First-principles data

Within B2GP-PLYP-D3(BJ)//ωB97X-D3(BJ), gaseous MoCl(OMe) (name: chloro(methoxo)molybdenum) is found to have an electronic energy of the S = 1 state relative to the S = 2 state of 0.52 eV.

Within PBE0-D3(BJ)//ωB97X-D3(BJ), gaseous WH3⁻ (quintet, anion of: tungsten trihydride) is found to have an electronic energy of the S = 1 state relative to the S = 2 state of 0.62 eV.

Within PBE0-D3(BJ)//ωB97X-D3(BJ), gaseous OsI⁻ (quintet, anion of: osmium monoiodide) (remark: the triplet is spin-contaminated, so the true gap may differ much) is found to have an electronic energy of the S = 1 state relative to the S = 2 state of 0.60 eV.

gaseous Nb(NMe2) (name: (dimethylamido)niobium) was studied in r2SCAN-D4//ωB97X-D3(BJ) (remark: the triplet is spin-contaminated, so the true gap may differ much), where its electronic energy of the S = 1 state relative to the S = 2 state equals 0.49 eV.

Within PBE0-D3(BJ)//ωB97X-D3(BJ), gaseous ReH3 (name: rhenium trihydride) (remark: a ground state's spin is unsure) is found to have an electronic energy of the S = 1 state relative to the S = 2 state of 0.22 eV.

Within B2GP-PLYP-D3(BJ)//ωB97X-D3(BJ), gaseous Mo(OAc)3⁻ (quintet, anion of: tris(acetato)molybdenum) is found to have an electronic energy of the S = 1 state relative to the S = 2 state of 0.59 eV.

Within r2SCAN-D4//ωB97X-D3(BJ), gaseous W(OMe)⁺ (quintet, cation of: methoxotungsten) is found to have an electronic energy of the S = 1 state relative to the S = 2 state of 0.93 eV.

gaseous V(OMe) (name: methoxovanadium) was studied in r2SCAN-D4//ωB97X-D3(BJ) (remark: the triplet is spin-contaminated, so the true gap may differ much), where its electronic energy of the S = 1 state relative to the S = 2 state equals 0.74 eV.

gaseous OsF2 (name: osmium difluoride) was studied in r2SCAN-D4//ωB97X-D3(BJ) (remark: the triplet is spin-contaminated, so the true gap may differ much), where its electronic energy of the S = 1 state relative to the S = 2 state equals 0.33 eV.

Within r2SCAN-D4//ωB97X-D3(BJ), gaseous RuCl⁻ (quintet, anion of: ruthenium monochloride) (remark: the triplet is spin-contaminated, so the true gap may differ much) is found to have an electronic energy of the S = 1 state relative to the S = 2 state of 0.39 eV.

gaseous CoF2(NH2) (name: amidodifluorocobalt) was studied in B2GP-PLYP-D3(BJ)//ωB97X-D3(BJ), where its electronic energy of the S = 1 state relative to the S = 2 state equals 1.09 eV.

gaseous RuO (name: ruthenium monoxide) was studied in B2GP-PLYP-D3(BJ)//ωB97X-D3(BJ) (remark: the triplet is spin-contaminated, so the true gap may differ much), where its electronic energy of the S = 1 state relative to the S = 2 state equals 0.61 eV.